Computed values

According to DFT (r2SCAN), Ca3RhSn intermetallic (Fmmm, No. 69) has a bulk modulus of 44 GPa.
According to DFT (r2SCAN), Y4NiIn (F-43m) has a bulk modulus of 60 GPa.
According to r²SCAN+rVV10, C9H7N5 (P-1, No. 2) has a bulk modulus of 14 GPa.
According to DFT (r2SCAN), Sm3Co2Ge4 (C2/m) has a bulk modulus of 92 GPa.
According to DFT (r2SCAN), LaAgGa (C2/m) has a bulk modulus of 62 GPa.
At the DFT (r2SCAN) level, CoRuIr6 (P4/mmm) shows a bulk modulus of 343 GPa.
At the DFT (r2SCAN) level, ScCoPtGa (F-43m) shows a bulk modulus of 150 GPa.
At the DFT (r2SCAN) level, hafnium manganese germanide (Hf2Mn3Ge4) (Fmmm, No. 69) shows a bulk modulus of 140 GPa.
According to DFT (r2SCAN), Co3B (Cmcm) has a bulk modulus of 244 GPa.
According to r²SCAN+rVV10, Ba6TeSe2S3 (C2/m, No. 12) has a bulk modulus of 42 GPa.
At the r²SCAN+U level, Co2P5O16 (P2/c, No. 13) shows a bulk modulus of 51 GPa.
At the DFT (r2SCAN) level, Zr3PS3 (I4_132, No. 214) shows a bulk modulus of 86 GPa.